DFT (PBEsol) predicts that Ca1 La2 Zn1 in P4/mmm (-1.6% biaxial strain in the (100) plane) (remark: doubtful) has an average electron speed at the Fermi level of 2.444 10⁵ m/s.

DFT (PBEsol) predicts that Mo1 Si4 Ti1 W2 in Pm has a mean density of states in a window of roughly ±0.2 eV centred on EF of 0.512 states/eV per atom, a Voigt–Reuss–Hill shear modulus of 113.0 GPa, an E_VRH of 289.3 GPa, a νH of 0.280, a longitudinal sound velocity vl (polycrystalline) of 6.332 km/s and a S-wave velocity of the polycrystalline material of 3.502 km/s.

HSE06 hybrid DFT predicts that C3 Si2 Zr1 in Imm2 has a formation energy per atom of -0.10 eV/atom.

r2SCAN meta-GGA gives K1 Sb1 Sn1 in R3m a formation energy per atom of -0.43 eV/atom.

r2SCAN meta-GGA predicts that Cr1 Mo2 Os6 Si3 in Immm (remark: without LO-TO splitting) has a maximum zone-center phonon frequency (no LO-TO splitting) of 361 cm^-1.

HSE06 hybrid DFT gives ZrPtGe in F-43m a softest optical mode frequency at q = 0 (negative if unstable) of 181.7 cm^-1.

HSE06+BSE predicts that Al2 Ba1 S4 in I422 has a refractive index at 589 nm including excitonic effects of 2.304.

HSE06 hybrid DFT gives Pt6 Si4 Zr1 in P-6m2 (remark: without LO-TO splitting) a maximum zone-center phonon frequency (no LO-TO splitting) of 457 cm^-1.

DFT-LDA predicts that S3 Si2 Te1 in C2 has an orientationally averaged effective hole mass (harmonic average) of 1.591 m₀.

DD-RSH-CAM gives F3 Sb1 in Ama2 a computed minimum vertical band gap of 8.048 eV.

r²SCAN+rVV10 predicts that In2 La1 O6 Sc1 in R-3 (remark: doubtful: it includes the strain energy of another functional's geometry) has a formation energy per atom of -2.81 eV/atom.

Stillinger-Weber (force field) gives Hg4 S1 Se3 in Amm2 a volume per atom of 29.4 A^3/atom.

HISS gives Na1 O1 Rb5 S1 Te1 in P4mm a computed band gap Eg of 2.66 eV.

MACE-MPA-0 (machine-learned potential) gives Ni5Al in Cmmm (-3% uniaxial strain along [001]) a volume per atom of 11.1 A^3/atom.

PBE0 gives Cd4 S1 Se4 Zn1 in R3m a computed minimum vertical band gap of 2.234 eV.

GW (G0W0@PBE) predicts that Br2 Cl4 Cs2 Hf1 in I4/mmm has a computed band gap Eg of 6.27 eV.

MS0 predicts that Cu2 In1 Sb1 in R-3m has a volume per atom of 18.6 A^3/atom.

HSE06 hybrid DFT predicts that Ca1 Cs1 H4 Rb1 in I4mm has a computed band gap Eg of 4.19 eV.

r²SCAN+D3(BJ) predicts that Ga3 In1 S1 Te3 in P3m1 has an electron effective mass m* of 0.30 m₀.

PET-OMat-S (machine-learned potential) gives As3 Ga5 P1 Sb1 in Imm2 (remark: without LO-TO splitting) a maximum zone-center phonon frequency (no LO-TO splitting) of 323 cm^-1.

DFT-LDA predicts that Au2 Bi1 Cu1 In1 in P3m1 has a formation energy per atom of 0.06 eV/atom.

r2SCAN meta-GGA gives Ag1 Cl6 Na1 Pb1 Sn1 in R3 a mean high-frequency relative permittivity of 3.678 and an isotropically averaged refractive index n(λ → ∞) of 1.918.

HSE06+D3 gives B2 Br5 Cl1 in Pm (at 2 GPa) a cell parameter a of 6.147 Å, a length of lattice vector b of 6.463 Å, a unit-cell parameter c of 6.173 Å, a density of 3.562 g cm⁻³, an average distance from each atom to its closest neighbor of 1.846 Å and a smallest first-neighbour distance of chlorine of 1.724 Å.

r²SCAN+rVV10 predicts that Br1 Ca2 Sb1 in P4/mmm has a computed band gap Eg of 0.29 eV.